Crystal; Symmetry; Theory; Result
CuAu₇; Fm-3m; DFT-r2SCAN; "Cu 3d PDOS at EF (states/eV/Cu atom) 0.065; Au 5d PDOS at EF (states/eV/Au atom) 0.087"
MgRhCuSn; F-43m; DFT-r2SCAN; atomic volume 16 Å^3/atom
Ba₂SbTeSe₅; Cmc2₁; r²SCAN+rVV10; theoretical electronic band gap 0.0 eV
Mg₅Ni₃; C2/c; DFT-r2SCAN; "unscreened Drude plasma energy 4.13 eV; minimum principal-axis bare plasma energy ħω_p,min 3.82 eV; lowest volume plasmon energy Ep 11.71 eV; plasmonic figure of merit −ε′/ε″ at 633 nm 0.44; absorptance averaged over the solar spectrum in the opaque limit 32 %; VLT (10 nm film) 25 %"
Hf₂TiNi₂Pd₂As₄; Pm; DFT-r2SCAN; resistivity–mean free path product along the worst axis 253 ×10⁻¹⁶ Ω m²
TlAgF₂; Amm2; DFT-r2SCAN; theoretical electronic band gap 1.5 eV
KLi₂NbSe₄; I-42m; r²SCAN+rVV10; average electron effective mass 1.50 m_0
C₇H₇ClO₄; P-1; r²SCAN+rVV10; "electron effective mass along a 3.8 m_0; conduction-band effective mass at 10° to the b direction 49 m_0"
Pd₃PtAl₃Si; R3; DFT-r2SCAN; "abs(CQ) for Al 5.09 MHz; max. NQR freq. (Al) 1.45 MHz; EFG tensor eigenvalue Vzz for Si -2.62 ×10²¹ V/m²; Si-site field-gradient asymmetry parameter 0.00"
Co₂Zn₂Ga; P4/mbm; DFT-r2SCAN; magnetic moment per atom 0.0 Bohr magnetons per atom
magnesium germanium phosphide; I-42d; DFT-r2SCAN; bulk modulus B 71 GPa
K₆InBi₃; P-1; r²SCAN+rVV10; "EFG tensor eigenvalue Vzz for In 24.7 ×10²¹ V/m²; In-site field-gradient asymmetry parameter 0.12; abs(CQ) for In 460 MHz; max. NQR freq. (In) 76.6 MHz"